Task: estimate the r2SCAN ΔSCF on r2SCAN+rVV10 geometries result for an O atom (in O4Ru; bonded to Ru, and to 2 Si of the surface; O-Ru 2.26 Å, O-surface Si 1.65 to 1.72 Å; one of 2 alike) of reacted RuO4 (split into Ru (on Si) and 4 × O (on Si)) on Si(100)-(2×1) with two Cl atoms per dimer, one at each end (coverage 0.85 per nm²) (remark: not checked against measurements; other products may be lower; less sure, as electrons probably drifted into a level that the hole pulls down).
Answer: O 1s CLS vs. Ru-bonded O in gas-phase RuO4 -1.94 eV and screening contribution to the O 1s binding energy shift with respect to O bound to Ru in gaseous RuO4 -1.44 eV

Q: What does rev-vdW-DF2//r2SCAN+rVV10 give for the reaction O-H* + RuO4 → O-RuO3(OH)* at a full inhibitor layer of octylphosphonic acid (bound by OctPO3H2 + OH* → PC8H18O3* + H2O; 4.1 per nm²), less one molecule per cell, on amorphous SiO2 with 4.1 OH/nm² (1.45 nm² cell) (remark: not checked against measurements; one patch of a glass that a learned potential made; the reference layer relaxed to a lower form; the slab has a lower form)?
A: The reaction energy with the products still adsorbed, referenced to the separated reactants is 0.85 eV.

Task: estimate the rev-vdW-DF2 result for C in place of one Mo atom 1.4 Å below the Mo(100) surface (C relaxes off the site) (remark: this method missed its lab check on pure metals; metastable, as a structure with a displaced host atom lies lower).
Answer: ΔEf(C_Mo) vs. CH4(g) − 2 H2(g) and solid Mo 2.01 eV and ΔE_seg (this site minus the equivalent site at 4.6 Å depth) -1.60 eV

Q: What does CCSD(T)//ωB97X-D3(BJ) give for the gas-phase ion-pair formation e⁻ + RuCpMe → RuMe⁺ + Cp⁻ + e⁻ (remark: not checked against measurements; some of this molecule's thresholds have a large triples correction; a ground state's spin is unsure)?
A: The 0 K thermochemical threshold energy is 9.85 eV.